HSE06+SOC run on K2CuCl3 in Pnma, electrons finished: Seebeck coefficient at 300 K and a carrier concentration of 1e+18 cm⁻³ = -383 μV K⁻¹, Seebeck coefficient at 300 K and a carrier concentration of 1e+19 cm⁻³ = -194 μV K⁻¹, Seebeck coefficient at 300 K and a carrier concentration of 1e+20 cm⁻³ = -63 μV K⁻¹